* α-quartz SiO2 (P3221), P on O's site, charge -1, C1 symmetry, atom: the defect's P, with 2 Si as neighbours: HSE06 at r²SCAN's lattice ωE (stiffest axis, all other atoms clamped) 495 cm-1
* β-Si3N4, C_N-O_i complex, charge +2, C1 symmetry, atom: the defect's O, with 1 C and 2 Si as neighbours: r2SCAN ωE (stiffest axis, all other atoms clamped) 817 cm-1, ν̃_E (intermediate-stiffness axis, all other atoms fixed) 565 cm-1, single-atom vibrational frequency in the softest direction with all other atoms frozen 404 cm-1
* ZnGaInO4 (P2/m), Si_Ga-Si_Ga complex, Ga and Zn ordered in rows, charge +2, Ci but nearly C2h symmetry, atom: the other of the defect's two Si, with 4 O as neighbours: r2SCAN ωE (stiffest axis, all other atoms clamped) 669 cm-1, ν̃_E (intermediate-stiffness axis, all other atoms fixed) 633 cm-1, single-atom vibrational frequency in the softest direction with all other atoms frozen 574 cm-1
* 4H-SiC (P63mc), P_Si-C_i complex, 4H polytype, charge -1, C1 but nearly Cs symmetry, atom: the defect's C, with 1 C, 1 P and 3 Si as neighbours: r2SCAN ωE (stiffest axis, all other atoms clamped) 1212 cm-1, ν̃_E (intermediate-stiffness axis, all other atoms fixed) 822 cm-1, single-atom vibrational frequency in the softest direction with all other atoms frozen 328 cm-1
* theta-Al2O3, Hf_Al-Si_Al complex, charge 0, Cs symmetry, atom: the defect's Si, with 4 O as neighbours: PBEsol at r²SCAN's lattice ωE (stiffest axis, all other atoms clamped) 506 cm-1
* diamond cubic Si, N_Si-O_i complex, charge -1, C1 symmetry, atom: the defect's N, with 3 Si as neighbours: r2SCAN ωE (stiffest axis, all other atoms clamped) 707 cm-1, ν̃_E (intermediate-stiffness axis, all other atoms fixed) 625 cm-1, single-atom vibrational frequency in the softest direction with all other atoms frozen 306 cm-1
* wurtzite AlN (P63mc), Si on Al's site, charge +1, C3v symmetry, atom: the defect's Si, with 4 N as neighbours: HSE06 at r²SCAN's lattice ωE (stiffest axis, all other atoms clamped) 560 cm-1
* 2H-WS2, H_i, 2H polytype, at the measured lattice, charge +1, D3h symmetry, atom: the defect's H, with 3 W as neighbours: r2SCAN ωE (stiffest axis, all other atoms clamped) 1587 cm-1, ν̃_E (intermediate-stiffness axis, all other atoms fixed) 1576 cm-1, single-atom vibrational frequency in the softest direction with all other atoms frozen 730 cm-1
* monoclinic Ga2O3, Be_Ga-H_i complex, charge 0, at a 4-fold site of Ga, Cs symmetry, atom: the defect's H, with 1 O as neighbours: r2SCAN ωE (stiffest axis, all other atoms clamped) 3566 cm-1, ν̃_E (intermediate-stiffness axis, all other atoms fixed) 900 cm-1, single-atom vibrational frequency in the softest direction with all other atoms frozen 607 cm-1
* monoclinic HfO2 (P21/c), N_O-Si_Hf complex, charge +3, at a 3-fold site of O, C1 symmetry, atom: the defect's Si, with 4 O and 1 N as neighbours: r2SCAN ωE (stiffest axis, all other atoms clamped) 604 cm-1, ν̃_E (intermediate-stiffness axis, all other atoms fixed) 540 cm-1, single-atom vibrational frequency in the softest direction with all other atoms frozen 483 cm-1
* wurtzite GaN (P63mc), O_N-H_i complex, charge 0, Cs symmetry, atom: the defect's H, with 3 Ga as neighbours: r2SCAN ωE (stiffest axis, all other atoms clamped) 1785 cm-1, ν̃_E (intermediate-stiffness axis, all other atoms fixed) 1261 cm-1, single-atom vibrational frequency in the softest direction with all other atoms frozen 1091 cm-1
* diamond-cubic Ge, N_Ge-Si_Ge complex, at the measured lattice, charge 0, Cs symmetry, atom: the defect's N, with 1 Si and 2 Ge as neighbours: r2SCAN ωE (stiffest axis, all other atoms clamped) 596 cm-1, ν̃_E (intermediate-stiffness axis, all other atoms fixed) 464 cm-1, single-atom vibrational frequency in the softest direction with all other atoms frozen 243 cm-1